r2SCAN predicts that molybdenum platinum carbide (Mo3Pt3C) in C2/m, monoclinic has a heat of formation of -0.21 eV per atom. r2SCAN, against HSE06's band edges gives phosphorus substituting for sulfur in thallium lead aluminum sulfide (Tl3PbAl7S13) in R3c, rhombohedral a dopant acceptor ionization energy E_A − E_V of 1.03 eV and a deepest defect level measured from the nearest band edge of 1.03 eV.